Calculated properties

According to r2SCAN meta-GGA, ZnCaSr₂ (space group P4/mmm, #123) has a mean atomic volume of 38.9 A^3/atom.